DFT results

amorphous In-Zn oxide (In:Zn = 1:3), O atom (bonded to 1 In and 3 Zn; 2.86 Å from the defect) at an O vacancy holding one H (charge +1; as H on metal; the missing O was bonded to 1 In and 3 Zn; nearest metals Zn at 1.8 Å, In at 2.1 Å, Zn at 2.5 Å, Zn at 2.6 Å and Zn at 2.9 Å) / LAK on r²SCAN geometries (remark: such values missed their lab check; a learned potential made the glass) / ¹⁷O NMR quadrupolar coupling parameter C_Q: 3.20 MHz
BF3 adsorbed on Si0.5Ge0.5(100), with OH on each dimer's Si and H on its Ge, on alternate sides of the row, coverage 0.82 per nm², intact / r²SCAN+rVV10 (remark: one random arrangement of the alloy) / net charge of the adsorbed species by Bader partitioning: -0.10 e / vacuum level shift upon adsorption: 0.55 eV
ordered Ga0.5Al0.5Sb (#115), hafnium on the gallium site, an ordered alloy / HSE06 (remark: spin-orbit coupling matters here, and is left out; less sure for a partly filled d or f shell; this method missed its lab check) / E(0/+) - E_VBM: 0.79 eV / E_CBM - E(0/+): 0.30 eV
rhodium (Rh) (#225), vacancy-mediated potassium diffusion, on Rh's site, paired with a vacancy of Rh / PBEsol on r²SCAN geometries (remark: not checked against measurements) / activation energy for migration in three dimensions: 2.12 eV / energy of the highest solute–vacancy exchange transition state above the lowest-energy solute–vacancy pair: 0.01 eV / E_b(solute–vacancy), with E_b > 0 for attraction: 0.94 eV
W2C (P-31m), dissolved Zn, rich limits set by the pure elements or spontaneous vacancies, ignoring other compounds / optB86b-vdW on r²SCAN geometries (remark: the same calculation in r2SCAN missed its lab check) / Q (V_W mechanism, equilibrium, W-rich, from the most stable site): 4.33 eV / Q (V_W mechanism, equilibrium, C-rich, from the most stable site): 4.25 eV
4H-SiC(000-1) surface with every top-layer C capped by one H, after 9.2 H per nm² are exchanged for Br, reaction H(surface) + 1/2 Br2(g) → Br(surface) + 1/2 H2(g), 0.98 nm² cell / HSE06//r²SCAN+rVV10 (remark: r2SCAN+rVV10 missed its lab check on metals; a rebuilt layer, which a real surface needn't reach; on the hexagonally stacked one of this polytype's two terraces) / average reaction energy from zero to this coverage: 1.07 eV
amorphous-phase Ru54Si36O10, melt-quenched / r²SCAN on PBEsol geometries (remark: its elements have begun to separate, so it may depend on the cell's size; a learned potential made the glass) / density of states at the Fermi level: 0.54 states/(eV atom)
atomic H adsorbed on Si-terminated tetragonal MoSi2(112) precovered with 3.6 (Cp) per nm², 1.65 nm² cell / rev-vdW-DF2 (remark: this method missed its lab check on clean surfaces; the search may have missed a lower arrangement of the layer) / formation energy w.r.t. H2 gas: -0.22 eV
F_i in an a-ZrO2 stack between TiN(001) electrodes with 5.2 O/nm² in excess, 2.4 Å from the electrode's outer plane at interface 1, 8.6×10¹³ per cm² / PBEsol (remark: one site in one model; only metastable here; includes a wider rearrangement of the stack; not checked against measurements) / E_f at the electrode's E_F (F2 molecule reference): -1.89 eV
zinc-blende CdS (F-43m), interstitial K, with chemical potentials relative to the elements of 0 eV for K / r²SCAN with HSE06 band edges + a hydrogenic model with r²SCAN's band mass (remark: a lower state may be missing; not checked against measurements) / energy of formation for net charge 0 with the electron chemical potential at the VBM: 0.83 eV
amorphous Ga-Zn oxide (Ga:Zn = 1:1), O atom (bonded to 2 Ga and 1 Zn at 1.80 to 1.96 Å), defect-free, quenched sample 8 / r²SCAN with semicore states (remark: such values missed their lab check; a learned potential made the glass) / ¹⁷O NMR quadrupolar coupling parameter C_Q: 3.79 MHz
zinc-blende indium arsenide, hydrogen on the arsenic site, neutral, H relaxed off the site, like an interstitial beside a vacancy, 1e20 defects/cm³ / HSE06 (partly with r²SCAN force constants) + T-matrix and Boltzmann transport (remark: the same calculation in r2SCAN missed its lab check; from a small supercell, whose images affect the defect strongly) / lattice contribution to thermal conductivity at 300 K including boundary scattering with L_b = 20 nm: 2.32 W m-1 K-1 / lattice contribution to thermal conductivity at 300 K including boundary scattering with L_b = 100 nm: 3.90 W m-1 K-1 / lattice contribution to thermal conductivity at 300 K including boundary scattering with L_b = 1000 nm: 6.50 W m-1 K-1
(101) surface of α-cristobalite SiO2 with 4.9 Q³ silanols per nm², reaction O-AlMe2* + MeNH2 → O-AlMe(NHMe)* + CH4 (co-reactant's ligand exchange; following O-H* + AlMe3 → O-AlMe2* + CH4; the grafted Al is bonded to one O and one OH of the surface), 1.63 nm² cell / r²SCAN+rVV10 (remark: not checked against measurements) / final-state energy with the by-product desorbed, referenced to the isolated reactants (best site found): -1.27 eV / reaction energy from isolated reactants to adsorbed products (before desorption): -0.58 eV
intact Si–O bond close to the SiO2/polar-face Al0.25Ga0.75N interface, 1.6 Å into the amorphous SiO2 from interface 1, the metal face, (0001), of Al0.25Ga0.75N against SiO2, total charge 0, reaction: Si-O + HF → Si-F + H-O / RPBE + transition-state theory with a kT/h prefactor (remark: one path at one site in one model; may include a change elsewhere in the stack; not checked against measurements) / common logarithm of the forward rate coefficient in s⁻¹, with zero-point correction, at 125 °C: -9.1 / common logarithm of the forward rate coefficient in s⁻¹, with zero-point correction, at 400 °C: 0.1 / log10 k_−1 (k_−1 in s⁻¹, reverse step, ZPE-corrected) at 125 °C: -21.0 / log10 k_−1 (k_−1 in s⁻¹, reverse step, ZPE-corrected) at 400 °C: -6.9
Si3H8 adsorbed on Si-terminated NiSi2(111) precovered with 15.6 Ni per nm², 1.15 nm² cell / RPBE//rev-vdW-DF2 (remark: the same calculation in rev-vdW-DF2 missed its lab check on clean surfaces; an adsorbate has partly split; it may split as it lands) / adsorption energy, with more negative values meaning stronger binding: -1.79 eV
amorphous In-Ga-Zn-O (In:Ga:Zn = 10:1:1), O atom (bonded to 3 In and 1 Zn; 3.17 Å from the defect) at an O vacancy (charge +2; the missing O was bonded to 2 In and 2 Zn; nearest metals Zn at 2.2 Å, In at 2.3 Å, In at 2.5 Å, Zn at 2.5 Å and In at 3.4 Å) / r2SCAN (remark: such values missed their lab check; a learned potential made the glass) / ¹⁷O NMR quadrupolar coupling parameter C_Q: -1.65 MHz / electric-field-gradient (EFG) asymmetry η: 0.65